Calculated properties

[r2SCAN] YMnAl (Imma, #74): imaginary part of the interband dielectric function at 3 eV = 11, imaginary part of the interband dielectric function at 5 eV = 8.0
[r2SCAN] LuNiSn₄ (Cmmm, #65): imaginary part of the interband dielectric function at 3 eV = 18, imaginary part of the interband dielectric function at 5 eV = 7.4
[r2SCAN] Sc₄NiIn₁₂ (Im3̄m, #229): imaginary part of the interband dielectric function at 3 eV = 16, imaginary part of the interband dielectric function at 5 eV = 7.3
[r2SCAN] La₃Mg₂Ga₄ (C2/m, #12): imaginary part of the interband dielectric function at 3 eV = 13, imaginary part of the interband dielectric function at 5 eV = 6.8
[r2SCAN] Rh12Si5 (I4/m): imaginary part of the interband dielectric function at 3 eV = 14, imaginary part of the interband dielectric function at 5 eV = 7.4
[r2SCAN] YMg₂Au₄In (R3̄m, #166): imaginary part of the interband dielectric function at 0.5 eV = 74, imaginary part of the interband dielectric function at 0.75 eV = 53, imaginary part of the interband dielectric function at 1 eV = 43, imaginary part of the interband dielectric function at 1.25 eV = 39, imaginary part of the interband dielectric function at 1.5 eV = 24, imaginary part of the interband dielectric function at 2 eV = 16
[r2SCAN] W₅P₄ (I4/m, #87): imaginary part of the interband dielectric function at 3 eV = 16, imaginary part of the interband dielectric function at 5 eV = 14
[r2SCAN] LaZn₉In₂ (R3̄m, #166): imaginary part of the interband dielectric function at 3 eV = 15, imaginary part of the interband dielectric function at 5 eV = 3.0
[r2SCAN] Mn₂GaC (R3̄m, #166): imaginary part of the interband dielectric function at 3 eV = 17, imaginary part of the interband dielectric function at 5 eV = 14
[r2SCAN] Pd₄Cu₅Ge (P1̄, #2): imaginary part of the interband dielectric function at 0.5 eV = 83, imaginary part of the interband dielectric function at 0.75 eV = 46, imaginary part of the interband dielectric function at 1 eV = 32, imaginary part of the interband dielectric function at 1.25 eV = 28, imaginary part of the interband dielectric function at 1.5 eV = 25, imaginary part of the interband dielectric function at 2 eV = 18
[r2SCAN] Zr3PdPtAuZn3 (P-6): imaginary part of the interband dielectric function at 3 eV = 12, imaginary part of the interband dielectric function at 5 eV = 9.1
[r2SCAN] ordered W₀.₂₅Mo₀.₇₅ (Fm3̄m, #225): imaginary part of the interband dielectric function at 3 eV = 25, imaginary part of the interband dielectric function at 5 eV = 28
[r2SCAN] CaIrSn (P4/nmm, #129): imaginary part of the interband dielectric function at 0.5 eV = 13, imaginary part of the interband dielectric function at 0.75 eV = 5.6, imaginary part of the interband dielectric function at 1 eV = 13, imaginary part of the interband dielectric function at 1.25 eV = 21, imaginary part of the interband dielectric function at 1.5 eV = 21, imaginary part of the interband dielectric function at 2 eV = 16
[r2SCAN] Ca₂Ag₃AuGa₄ (P4̄m2, #115): imaginary part of the interband dielectric function at 3 eV = 4.1, imaginary part of the interband dielectric function at 5 eV = 5.3
[r2SCAN] Y2Ti2Ge2N (I4/mmm): imaginary part of the interband dielectric function at 0.5 eV = 28, imaginary part of the interband dielectric function at 0.75 eV = 16, imaginary part of the interband dielectric function at 1 eV = 21, imaginary part of the interband dielectric function at 1.25 eV = 21, imaginary part of the interband dielectric function at 1.5 eV = 18, imaginary part of the interband dielectric function at 2 eV = 17
[r2SCAN] Cu₃Au₂Ga (Cmmm, #65): imaginary part of the interband dielectric function at 0.5 eV = 80, imaginary part of the interband dielectric function at 0.75 eV = 38, imaginary part of the interband dielectric function at 1 eV = 23, imaginary part of the interband dielectric function at 1.25 eV = 13, imaginary part of the interband dielectric function at 1.5 eV = 9.3, imaginary part of the interband dielectric function at 2 eV = 6.1